Calculated properties

Compound & System & observed & Theory & Remark & Result \\
\hline
In contact to ZnSe(110) & - & In on ZnSe: Schottky barrier for electrons = 0.91 eV (300 K, n-type, highest reported value) & r2SCAN with HSE06 band edges & this method failed a lab check: a barrier's change between two contacts on one III–V crystal; this method failed a lab check: a barrier's change between two nitrides or other such compounds on Si or Ge & electron injection barrier 0.42 eV; hole injection barrier 1.87 eV \\
Ti(0001) [P6₃/mmc]/LaRh₂(111) [Fd3̄m] interface & - & - & r2SCAN+rVV10 & - & work per unit area to separate the interface into two free surfaces 3.33 J/m^2; shortest distance across the interface 2.34 Å; V_CPD 1.53 eV \\
ScNi₂Ga contact to ZnTe(110) & - & - & DFT-r2SCAN & - & specific interfacial energy -0.06 J/m^2 \\
NdCuS₂(001) [P2₁/c]/MgCl₂(0001) [P3̄m1] junction & - & - & r2SCAN+rVV10 with HSE06 band edges & 4f levels left out & ΔEv (film relative to the substrate) 3.35 eV; ΔEc (film relative to the substrate) -1.58 eV \\
Pt/GaAs junction, Pt(001) on GaAs(001), with Sn_Ga at the interface & 2D concentration of 0.78×10¹⁴ atoms per cm² & - & DFT-r2SCAN & the reference site may not be converged; an idealized interface; this method failed its lab check on Si and Ge & dopant energy at the interface relative to that in bulk GaAs -1.11 eV \\
CuInTe₂(103) [I4̄2d]/AgGaTe₂(103) [I4̄2d] junction, coincidence cell 2 & - & - & r2SCAN+rVV10 with dielectric-dependent hybrid r2SCAN band edges & not checked against measurements & ΔEv (film relative to the substrate) 0.30 eV; ΔEc (film relative to the substrate) -0.07 eV \\
P63/mmc Mo2GaC(10-10) on Fm-3m NdTe(100) & - & - & r2SCAN+rVV10 & - & work per unit area to separate the interface into two free surfaces 1.33 J/m^2; shortest distance across the interface 2.54 Å; V_CPD 1.11 eV \\
SrNb₄O₆(001) [P4/mmm]/IrO₂(110) [P4₂/mnm] interface & - & - & r2SCAN+rVV10 & - & work per unit area to separate the interface into two free surfaces 2.64 J/m^2; shortest distance across the interface 2.36 Å; V_CPD -3.72 eV \\
Mo(110)/rock salt-type ScN(001) & - & - & r2SCAN+rVV10 & this method failed its lab check & reversible work per unit area to separate the interface into two free surfaces 2.23 J/m^2; Wad (capped at 2γ_metal) 2.23 J/m^2; wetting angle θ 110 deg \\
Sn(101) contact to SnS monolayer & - & - & r2SCAN+rVV10 & - & unrelaxed interfacial cleavage energy 0.475 J/m^2; out-of-plane spacing between the 2D layer and the electrode 3.075 Å; contact work function 4.198 eV; ΔE_vac on adding the sheet -0.173 eV \\
RbCaF₃(100) [Pm3̄m]/Li₂CN₂(213) [I4/mmm] interface & - & - & r2SCAN+rVV10 & - & work per unit area to separate the interface into two free surfaces 0.62 J/m^2; shortest distance across the interface 1.86 Å; interface dipole potential -2.07 eV \\
a-Zr₀.₇Sc₀.₃O₁.₁₃N₀.₄₈ on top of GaN & - & - & DFT-r2SCAN & a learned potential made the glass & density of the dielectric 4.963 g/cm3; relative permittivity of the insulating film at optical frequencies 5.493 \\
NbGe₂ contact to ZnS(001) & - & - & DFT-r2SCAN & - & specific interfacial energy 1.04 J/m^2 \\
Pnma LaLuO3(100) on Fm-3m VN(100) & - & - & r2SCAN+rVV10 & this method missed its lab check & out-of-plane static dielectric constant of the film 25.5 \\
MgAg(110) [Pm3̄m]/ZnSe(110) [F4̄3m] contact & - & - & r2SCAN+rVV10 with HSE06 band edges & this method failed a lab check: a barrier's change between two metals on one substrate & electron injection barrier 0.72 eV; hole injection barrier 1.62 eV \\
Cd3Ru on amorphous ZrO2 & - & - & r2SCAN with HSE06 band edges & a learned potential made the glass; doubtful & hole injection barrier 4.075 eV \\